First-principles data

Au3Pt3Mn2 (space group Pmmm) by PBEsol => lowest optical-branch frequency at the BZ center (negative for an imaginary mode) 72.43 cm-1
HfTa (space group Pm-3m), -2.25% biaxial strain in the (001) plane, other dimensions held by LDA => lowest optical-branch frequency at the BZ center (negative for an imaginary mode) 157.8 cm-1